Simulation summary

- rutile VO2: LDA density of electronic states g(E) within roughly 0.2 eV on either side of the Fermi level 0.692 states/eV per atom, spin polarization near the Fermi level 38.92 %, maximum local spin moment 0.712 Bohr magnetons
- Ga3NP2 in Imm2: PBEsol maximum distance from Ga to its first-shell neighbors 2.344 Å